Calculated properties

- phosphorus atom in place of aluminum at the Σ5 [001](310) symmetric tilt grain boundary in L12 Al$_{3}$Sc, solute on the Al site 0.4 Å away from the interface plane, boundary area of 1.06 nm² per solute atom: r2SCAN (remark: not checked against measurements) E$_{seg}$ relative to a substitutional site in bulk Al$_{3}$Sc (negative if bound) -1.08 eV